Calculated properties

Compound & Functional & C-H separation at the saddle point for the dissociating bond [Å] & Absolute value of the transition-state imaginary frequency, frozen slab [cm^-1] & Q_ads^TS (Bader, net) [e] & Zero-point energy correction to the forward activation energy [eV] \\
\hline
dissociation of adsorbed cyclo[CCH(O)CH2CH2CCHCH2CH2] into cyclo[CCH(O)CH2CH2CCHCH2CH]* and H* on Ru(0001) & rev-vdW-DF2 & 1.58 & 893 & -1.15 & -0.13 \\